Q: What does SG4 give for LiNbCoAl (space group F4̄3m, no. 216)?
A: The lowest ω_opt(Γ) (< 0 if imaginary) is 233.4 cm-1, the onset of the high-absorption region (α ≥ 10/μm) is 1.243 eV, the R(589 nm) is 69.63 %, the real part of the complex refractive index at 589 nm is 5.562, the imaginary refractive index (589 nm) is 5.495 and the real part of the complex refractive index at 193 nm is 1.646.

Q: What does GGA-PBEsol give for InGa₅P₆ (space group Pmm2, no. 25)?
A: The lowest ω_opt(Γ) (< 0 if imaginary) is 62.75 cm-1.

Task: estimate the r²SCAN result for Ti₇W₆O₃₀ (space group P3, no. 143).
Answer: lowest ω_opt(Γ) (< 0 if imaginary) 42.53 cm-1

Q: What does GGA-PBEsol give for RhNi₃ (space group Pmmn, no. 59)?
A: The lowest ω_opt(Γ) (< 0 if imaginary) is 127.6 cm-1.

Q: What does PET-OMat-S (machine-learned potential) give for CuPt3Au3In3 (space group P3m1)?
A: The lowest ω_opt(Γ) (< 0 if imaginary) is 28.60 cm-1.

Q: What does PET-OMat-S (machine-learned potential) give for Sr₂ScAuS₆ (space group Fm3̄m, no. 225)?
A: The lowest ω_opt(Γ) (< 0 if imaginary) is -138.4 cm-1.

Task: estimate the SevenNet-l3i5 (machine-learned potential) result for V3NbNi2 (space group P4/mmm).
Answer: lowest ω_opt(Γ) (< 0 if imaginary) -101.2 cm-1

Task: estimate the GGA-PBEsol result for MoNi₃Cu₄ (space group P4̄m2, no. 115).
Answer: lowest ω_opt(Γ) (< 0 if imaginary) 123.2 cm-1

Task: estimate the SevenNet-0 (machine-learned potential) result for CoMn₂TaO₆ (space group P1, no. 1).
Answer: lowest ω_opt(Γ) (< 0 if imaginary) 99.85 cm-1

Q: What does PET-MAD-S 1.6 (machine-learned potential) give for TiRhAgSn (space group F4̄3m, no. 216)?
A: The lowest ω_opt(Γ) (< 0 if imaginary) is 92.81 cm-1.

Task: estimate the MACE-MPA-0 (machine-learned potential) result for Ru₂Co₂Al₇ (space group C2/m, no. 12) (remark: doubtful: it relaxed to a cell whose proportions differ from the given one's by over 8%).
Answer: lowest ω_opt(Γ) (< 0 if imaginary) 86.25 cm-1

Q: What does GGA-PBEsol give for SrAgGe₃ (space group I4mm, no. 107)?
A: The lowest ω_opt(Γ) (< 0 if imaginary) is 72.02 cm-1.

Q: What does r²SCAN+D3(BJ)-ATM give for C₅H₆N₂S₅ (space group P1̄, no. 2)?
A: The lowest ω_opt(Γ) (< 0 if imaginary) is 35.94 cm-1.

Q: What does PET-OMat-S (machine-learned potential) give for TiTaRh5Pt (space group Pmm2)?
A: The lowest ω_opt(Γ) (< 0 if imaginary) is 111.0 cm-1.

Task: estimate the HSE result for Mo₃Ru₂Ni (space group P6̄m2, no. 187).
Answer: lowest ω_opt(Γ) (< 0 if imaginary) 67.17 cm-1

Q: What does PET-OMat-S (machine-learned potential) give for Au₂CuIn₄ (space group R3̄m, no. 166)?
A: The lowest ω_opt(Γ) (< 0 if imaginary) is 43.65 cm-1.

Q: What does GGA-PBEsol give for Ga₄SbSe₃ (space group I4/mmm, no. 139)?
A: The lowest ω_opt(Γ) (< 0 if imaginary) is 19.40 cm-1.

Q: What does HSE give for Mg4La4CdAg3In4 (space group P-43m)?
A: The lowest ω_opt(Γ) (< 0 if imaginary) is 29.13 cm-1.

Q: What does PET-OMAD-S (machine-learned potential) give for Al₃NAs₂ (space group P3̄m1, no. 164)?
A: The lowest ω_opt(Γ) (< 0 if imaginary) is -119.9 cm-1.

Task: estimate the SevenNet-l3i5 (machine-learned potential) result for ZrCo₃ (space group Pm3̄m, no. 221).
Answer: lowest ω_opt(Γ) (< 0 if imaginary) 104.1 cm-1

Task: estimate the GGA-PBEsol result for Mn₂Cd₅Ga (space group Pbam, no. 55).
Answer: lowest ω_opt(Γ) (< 0 if imaginary) 35.07 cm-1

Q: What does r²SCAN+D3(BJ) give for C5H10CdN4O4S2 (space group P212121) (at 2 GPa)?
A: The lowest ω_opt(Γ) (< 0 if imaginary) is 39.86 cm-1.

Task: estimate the SevenNet-l3i5 (machine-learned potential) result for HfFeCd4 (space group F-43m) (remark: not the ground state).
Answer: lowest ω_opt(Γ) (< 0 if imaginary) -27.04 cm-1

Task: estimate the MACE-MPA-0 (machine-learned potential) result for In₃Al₅PAs₇ (space group Pm, no. 6).
Answer: lowest ω_opt(Γ) (< 0 if imaginary) 40.93 cm-1

Task: estimate the MACE-MPA-0 (machine-learned potential) result for K₂PdSe₂ (space group Cmc2₁, no. 36).
Answer: lowest ω_opt(Γ) (< 0 if imaginary) 14.35 cm-1

Task: estimate the MACE-MPA-0 (machine-learned potential) result for Nb₂Cu₃Ni (space group P6₃/mmc, no. 194).
Answer: lowest ω_opt(Γ) (< 0 if imaginary) 82.23 cm-1

Q: What does PET-OMat-S (machine-learned potential) give for ε-FeSi (space group P213) (at 12 GPa)?
A: The lowest ω_opt(Γ) (< 0 if imaginary) is 221.3 cm-1.

Task: estimate the PET-OMat-S (machine-learned potential) result for MgLi₃ (space group Pm3̄m, no. 221) (on the lattice of MgGa3).
Answer: lowest ω_opt(Γ) (< 0 if imaginary) 215.3 cm-1

Task: estimate the rVV10 result for C₁₂H₁₂S₄ (space group P2₁/c, no. 14) (remark: doubtful: the cell isn't fully relaxed).
Answer: lowest ω_opt(Γ) (< 0 if imaginary) 17.72 cm-1

Q: What does PET-OMAD-S (machine-learned potential) give for Hg₂Cu₂S₃Te (space group Cm, no. 8)?
A: The lowest ω_opt(Γ) (< 0 if imaginary) is 30.52 cm-1.

Task: estimate the GGA-PBEsol result for wurtzite CdS (space group P6₃mc, no. 186) (-1% biaxial strain in the (10-10) plane).
Answer: lowest ω_opt(Γ) (< 0 if imaginary) 41.10 cm-1

Q: What does MACE-MPA-0 (machine-learned potential) give for Ir₃GaB (space group R3̄m, no. 166)?
A: The lowest ω_opt(Γ) (< 0 if imaginary) is 29.70 cm-1.